First-principles data

Compound & Symmetry & Case & Functional & Remark & Result \\
\hline
diamond-cubic germanium & Fd-3m & $\mathrm{C_{Ge}}$–$\mathrm{N_{Ge}}$, at the measured lattice, charge 0, spin 1/2, about C3v symmetry, nucleus: Ge with 4 Ge at 2.44 to 2.45 Å, 6.4 Å from the atom with the most spin, mean of 3 alike & DD-PBE0 on HSE06 geometries & - & net spin on the atom (in its Voronoi cell) 0.010 electrons \\
diamond cubic silicon & Fd-3m & $\mathrm{Te_{Si}}$–$\mathrm{O_{i}}$, charge +1, spin 1/2, about Cs symmetry, nucleus: Si with 3 Si at 2.32 to 2.35 Å and 1 Te at 2.68 Å, with the most spin, mean of 2 alike & r²SCAN on HSE06 geometries & probably depends on the cell's size & net spin on the atom (in its Voronoi cell) 0.124 electrons \\
4H-silicon carbide & - & $\mathrm{Mg_{Si}}$–$\mathrm{Si_{C}}$, 4H polytype, charge +1, spin 1/2, on the hexagonal site of Si and the quasi-cubic site of C, about Cs symmetry, nucleus: Si with 3 Si at 2.30 to 2.47 Å, 2 C at 2.31 to 2.33 Å and 1 Mg at 2.46 Å, part of the defect and with the most spin & hybrid DFT (HSE06) & this charge is never the stable one & net spin on the atom (in its Voronoi cell) 0.182 electrons; net s spin on the atom (in its PAW sphere) -0.005 electrons; net p spin on the atom (in its PAW sphere) 0.053 electrons; net d spin on the atom (in its PAW sphere) 0.025 electrons \\
monoclinic hafnium oxide & P2$_1$/c & $\mathrm{S_{O}}$–$\mathrm{W_{Hf}}$, charge 0, spin 1, on the O site with 3 Hf at a mean 2.08 Å, about C1 symmetry, nucleus: Hf with 6 O at 2.03 to 2.34 Å and 1 S at 2.39 Å, 4.4 Å from the atom with the most spin & hybrid DFT (HSE06) & - & net spin on the atom (in its Voronoi cell) 0.018 electrons; net s spin on the atom (in its PAW sphere) 0.001 electrons; net p spin on the atom (in its PAW sphere) 0.001 electrons; net d spin on the atom (in its PAW sphere) 0.013 electrons \\
alpha-quartz silica & - & $\mathrm{N_{O}}$–$\mathrm{Na_{i}}$, charge +1, spin 1/2, about C1 symmetry, nucleus: Si with 3 O at 1.60 to 1.61 Å and 1 N at 1.73 Å, 1.73 Å from the atom with the most spin & hybrid DFT (HSE06) & - & net spin on the atom (in its Voronoi cell) 0.006 electrons; net s spin on the atom (in its PAW sphere) -0.004 electrons; net p spin on the atom (in its PAW sphere) -0.006 electrons; net d spin on the atom (in its PAW sphere) 0.005 electrons \\
cubic yttrium oxide & - & $\mathrm{N_{O}}$–$\mathrm{Si_{Y}}$, charge +3, spin 1/2, on the Y site with 6 O at a mean 2.28 Å, about C1 symmetry, nucleus: Y with 6 O at 2.17 to 2.66 Å, 3.48 Å from the atom with the most spin & hybrid DFT (HSE06) & - & net spin on the atom (in its Voronoi cell) 0.004 electrons; net s spin on the atom (in its PAW sphere) 0.001 electrons; net p spin on the atom (in its PAW sphere) 0.004 electrons; net d spin on the atom (in its PAW sphere) 0.002 electrons; net f spin on the atom (in its PAW sphere) 0.001 electrons \\
monoclinic zirconia & P2$_1$/c & $\mathrm{Si_{Zr}}$–$\mathrm{Ti_{Zr}}$, charge -1, spin 1/2, about C1 symmetry, nucleus: Ti with 7 O at 2.01 to 2.37 Å and 1 Si at 2.84 Å, part of the defect and with the most spin & hybrid DFT (HSE06) & - & net spin on the atom (in its Voronoi cell) 0.903 electrons; net s spin on the atom (in its PAW sphere) 0.005 electrons; net p spin on the atom (in its PAW sphere) 0.007 electrons; net d spin on the atom (in its PAW sphere) 0.868 electrons \\
zinc-blende Si$_{0.5}$Ge$_{0.5}$ & - & interstitial vanadium, an ordered alloy, charge +1, spin 2, about Td symmetry, nucleus: Si with 4 Ge at 2.40 Å, 9.91 Å from the atom with the most spin, mean of 12 alike & hybrid DFT (HSE06) & the ground state is unsure; a mean over unlike nuclei or directions & net spin on the atom (in its Voronoi cell) 0.001 electrons \\
zircon-type hafnium silicate & - & $\mathrm{F_{O}}$–$\mathrm{H_{i}}$, charge +1, spin 1/2, about C1 symmetry, nucleus: Hf with 8 O at 2.11 to 2.27 Å, 4.11 Å from the atom with the most spin & PBEsol on HSE06 geometries & this charge is never the stable one & net spin on the atom (in its Voronoi cell) 0.007 electrons \\
hexagonal lanthanum oxide & - & $\mathrm{Y_{La}}$–$\mathrm{Y_{La}}$, charge +1, spin 1/2, about Cs symmetry, nucleus: La with 7 O at 2.36 to 2.69 Å, 2.64 Å from the atom with the most spin & hybrid DFT (HSE06) & - & net spin on the atom (in its Voronoi cell) -0.006 electrons; net p spin on the atom (in its PAW sphere) -0.001 electrons; net d spin on the atom (in its PAW sphere) -0.002 electrons; net f spin on the atom (in its PAW sphere) -0.001 electrons \\
α-Al2O3 & R-3c & interstitial Mo, charge +2, spin 1, about S6 symmetry, nucleus: Mo with 6 O at 2.07 Å and 2 Al at 2.30 Å, part of the defect and with the most spin & r²SCAN on HSE06 geometries & - & net spin on the atom (in its Voronoi cell) 1.530 electrons \\
rutile tin dioxide & P4$_2$/mnm & $\mathrm{Zn_{Sn}}$–$\mathrm{V_{O}}$, charge +1, spin 1/2, about Cs symmetry, nucleus: Sn with 6 O at 2.06 to 2.08 Å, 4.82 Å from the atom with the most spin, mean of 2 alike & PBEsol on HSE06 geometries & - & net spin on the atom (in its Voronoi cell) 0.000 electrons \\
ordered Hf$_{0.5}$Zr$_{0.5}$O$_2$ & Pc & $\mathrm{F_{O}}$–$\mathrm{Y_{Zr}}$, polar orthorhombic phase, Hf and Zr in alternate (001) planes, charge +1, spin 1/2, on the O site with 1 Hf and 2 Zr at a mean 2.11 Å, about C1 symmetry, nucleus: Hf with 7 O at 2.04 to 2.22 Å, 2.17 Å from the atom with the most spin & PBEsol on HSE06 geometries & a lower, rearranged state exists & net spin on the atom (in its Voronoi cell) -0.011 electrons \\
zinc-blende GaAs & F-43m & B on Ga's site next to a vacancy of As, charge 0, spin 1/2, about Cs symmetry, nucleus: Ga with 4 As at 2.44 to 2.49 Å, 3.9 Å from the atom with the most spin, mean of 2 alike & DD-PBE0 on HSE06 geometries & this charge is never the stable one & net spin on the atom (in its Voronoi cell) 0.007 electrons \\
zircon-type ZrSiO$_4$ & - & $\mathrm{P_{Si}}$–$\mathrm{P_{Si}}$, charge +1, spin 1/2, about Cs symmetry, nucleus: Si with 4 O at 1.61 to 1.63 Å, 3.65 Å from the atom with the most spin, mean of 2 alike & r²SCAN on HSE06 geometries & this charge is never the stable one & net spin on the atom (in its Voronoi cell) 0.005 electrons \\